At the transition-state theory on rev-vdW-DF2//r2SCAN+rVV10 level, the reaction SiC3H9* + Cl* → SiC2H6Cl* + CH3* at a full inhibitor layer of chlorotrimethylsilane (bound by SiMe3Cl → SiC3H9* + Cl*; 2.2 per nm²) on bare TiN(100) (1.78 nm² cell) (remark: r2SCAN+rVV10 missed its lab check on layers' densities and losses; the products may lie far above their lowest places; with estimated vibrations) shows a log10 of the reverse rate constant in s⁻¹ (250 °C) of 8.7. According to transition-state theory on r2SCAN+rVV10, the reaction C2H5O* → C2H5* + O* at a full inhibitor layer of ethanol (bound by EtOH → C2H5O* + ½ H2; 6.7 per nm²) on pristine W(110) (cell footprint 1.48 nm²) (remark: this method missed its lab check on layers' densities and losses; a lower path may exist; the products may lie far above their lowest places; with estimated vibrations) has a log10 of the reverse rate constant in s⁻¹ (250 °C) of -7.9. According to transition-state theory on ωB97M-V//r2SCAN+rVV10, the reaction HfCl4 → HfCl3* + Cl* on amorphous HfO2 with 6.7 F per nm² (1.19 nm² cell, gas at 10 Pa) (remark: r2SCAN+rVV10 missed its lab check on sticking probabilities; a lower path may exist; an unconfirmed saddle; one patch of a glass that a learned potential made; the saddle may be that of another motion; the slab has a lower form; with estimated vibrations) has a log10 of the reverse rate constant in s⁻¹ (250 °C) of 7.7. At the transition-state theory on optB88-vdW//r2SCAN+rVV10 level, the reaction Co(iPr-amd)2 → C16H33CoN4* + H* (by C-H scission; Co(iPr-amd)2 = bis(N,N'-diisopropylacetamidinato)cobalt) on pristine Ru(0001) (1.57 nm² periodic slab, gas held at 10 Pa) (remark: r2SCAN+rVV10 missed its lab check on sticking probabilities) shows a log10 of the reverse rate constant in s⁻¹ (250 °C) of 6.4 and a log10 of the reaction probability per collision (250 °C) of 0.0.